formula; symmetry; case; theory; remark; result; measured
K₃N₃Re; P2₁/c, monoclinic; -; r²SCAN; -; magnetic moment per atom 0.00 Bohr magnetons per atom; -
Ga₇Gd₂₄O₄₈Sc; Cm, monoclinic; -; r²SCAN; -; "D_calc 7.57 g cm⁻³; E_hull (compound itself excluded from the hull) 10 meV per atom; cohesion energy 6.60 eV per atom"; -
Sb2O2Se; I4/mmm; -; r2SCAN+rVV10; -; magnetic moment per atom 0.00 Bohr magnetons per atom; -
Cu2ZnSiSe2S2; Pc; (110) surface; r²SCAN; -; surface energy σ 0.36 J m-2; -
Cu₃La₃Sb₄; I-43d, cubic; -; HSE06; -; calculated E_gap 0.53 eV; -
CaBi2; Cmcm; (101) surface; r2SCAN+rVV10; -; vacuum work function 3.71 eV; -
AgAlZn; Amm2, orthorhombic; -; r²SCAN; -; "shear modulus 49 GPa; Young modulus 126 GPa"; -
Ni16Sn15GeO48; R3; -; r2SCAN+U; -; volume per atom 11.1 Å³ per atom; -
B₂BeC₂; Pmmn, orthorhombic; -; r2SCAN+rVV10; -; "D_calc 2.34 g cm⁻³; E_hull (compound itself excluded from the hull) 12 meV per atom; cohesion energy 6.53 eV per atom"; -
BaCs₃Eu₄Mo₈O₃₂; F222, orthorhombic; -; HSE06; -; calculated E_gap 0.00 eV; -
Ag2GaAlSe4; I-4; -; r2SCAN+rVV10; -; E_f -0.61 eV per atom; -
MgN₂Ti; R-3m, rhombohedral; -; an optimally tuned hybrid; -; calculated E_gap 1.07 eV; -
Al₃₁Bi₁₆CoP₁₆; C2, monoclinic; -; HSE06; -; calculated E_gap 0.30 eV; -
VBe8Si7As12P4; P1; -; r²SCAN; -; E_f -0.30 eV per atom; -
O₆Ta₂V; P4₂/mnm, tetragonal; -; PBEsol; -; "maximum atomic magnetic moment μ_max 1.77 μB; magnetisation μ_0M 0.00 T; energy of the lowest non-ferromagnetic order relative to the ferromagnetic state -50 meV per magnetic atom"; -
gittinsite (CaO₇Si₂Zr); -; -; r²SCAN; -; magnetic moment per atom 0.00 Bohr magnetons per atom; -
PbS₂Tl₂; R-3m, rhombohedral; -; r2SCAN+rVV10; -; "D_calc 7.94 g cm⁻³; E_hull (compound itself excluded from the hull) 1 meV per atom; cohesion energy 3.29 eV per atom"; -
K₂O₈Se₂Sr; R-3m, rhombohedral; -; r2SCAN+rVV10; -; "shear modulus 25 GPa; Young modulus 65 GPa"; -
Mn₂Rh; I4/mmm, tetragonal; -; r²SCAN; -; "D_calc 8.36 g cm⁻³; E_hull (compound itself excluded from the hull) -41 meV per atom; cohesion energy 4.37 eV per atom; electronic density of states at the Fermi level N(E_F) 0.20 per eV per atom"; -
Ti4N; Cmmm; (201) surface; the study of a molecule's splitting in DFT (r2SCAN, on a path from the gas that only a learned potential relaxed); on (201); E_a(H₂(g) dissociative adsorption, r2SCAN) 0 eV; -
CaMgO₈Te₂; P2/c, monoclinic; -; r2SCAN+rVV10; -; magnetic moment per atom 0.00 Bohr magnetons per atom; -
Hf7TiSn8O32; Fmmm; -; r2SCANh; -; E_f -2.79 eV per atom; -
CrDyO₃; Pnma, orthorhombic; -; r2SCAN+rVV10; -; "shear modulus 108 GPa; Young modulus 278 GPa"; -
SbTc₂Ti(311) slab; Fm-3m, cubic; -; r²SCAN; -; vacuum work function 3.84 eV; -
SrYAgS3; C2/m; -; r²SCAN; -; volume per atom 23.3 Å³ per atom; -
BaLaAgTe3; Cmcm; (010) surface; r²SCAN; -; surface energy σ 0.42 J m-2; -
C₄NbTa₃; Cmmm, orthorhombic; -; r²SCAN; -; volume per atom 11.2 Å³ per atom; -
ThTi2O6; C2/m; -; HSE06 with spin-orbit coupling; -; calculated E_gap 4.61 eV; -
Na₂Al₂Si₃O₁₀·3H₂O; Cc, monoclinic; -; GW (G0W0@r2SCAN); -; calculated E_gap 8.37 eV; -
rhombohedral Bi₂Te₃; R-3m, rhombohedral; -; HSE06; -; calculated E_g (direct) 0.91 eV; smallest direct gap 0.18 eV
Al₅CoMn(001) slab; Cmcm, orthorhombic; slab: large; r²SCAN; -; chlorine adsorption energy calculated with the r²SCAN functional -2.195 eV; -
Fe3CrV4O16; P2/m; neutral Cr vacancy, Cr-rich; r2SCAN+U; -; formation enthalpy 9.57 eV; -